PBEsol ΔSCF on r²SCAN+rVV10 geometries run on bare RuAl(110), Nb atom (in Cl3Nb; bonded to 3 Cl, and to 2 Ru and 2 Al of the surface) of reacted NbCl5 (split into Cl3Nb (on Al and Ru) and 2 × Cl (on Al and Ru)), coverage 1.00 per nm² (remark: its lab check passed, but had no case like this; its calibration, in a metal, may not carry over; other products may be lower; less sure for a transition metal in a compound) finished: core-level Nb 3d5/2 binding energy (from the Fermi level, calibrated to one measured line) = 204.30 eV
PBEsol ΔSCF on r²SCAN+rVV10 geometries run on gaseous pentakis(dimethylamido)niobium (Nb(NMe2)5), Nb atom (bonded to 5 N), free molecule (remark: its lab check passed, but lacked some of these elements; its calibration, in a metal, may not carry over; less sure for a transition metal in a compound) finished: core-level Nb 3d5/2 binding energy (from the vacuum level, calibrated to one measured line) = 209.73 eV
RPBE ΔSCF on r²SCAN+rVV10 geometries run on bare Rh(111) surface, Nb atom (bonded to 5 Cl, and to 3 Rh of the surface) of intact adsorbed NbCl5, adsorption density 1.01 nm⁻² (remark: its lab check passed, but had no case like this; its calibration, in a metal, may not carry over; at best metastable, as a reacted form is lower; less sure for a transition metal in a compound) finished: core-level Nb 3d5/2 binding energy (from the Fermi level, calibrated to one measured line) = 204.42 eV
PBEsol ΔSCF on r²SCAN+rVV10 geometries run on gaseous niobium pentachloride (NbCl5), Nb atom (bonded to 5 Cl), free molecule (remark: its lab check passed, but lacked some of these elements; its calibration, in a metal, may not carry over; less sure for a transition metal in a compound) finished: core-level Nb 3d5/2 binding energy (from the vacuum level, calibrated to one measured line) = 214.13 eV
r²SCAN ΔSCF on r²SCAN+rVV10 geometries run on pristine α-Al2O3(0001), Nb atom (in Cl4Nb; bonded to 4 Cl, and to 3 O of the surface) of reacted NbCl5 (split into Cl4Nb (on Al and O) and Cl (on Al)), adsorption density 0.73 nm⁻² (remark: its lab check passed, but had no case like this; its calibration, in a metal, may not carry over; other products may be lower; less sure, as electrons probably drifted into a level that the hole pulls down; less sure for a transition metal in a compound) finished: core-level Nb 3d5/2 binding energy (from the vacuum level of the adsorbate-free surface, calibrated to one measured line) = 212.76 eV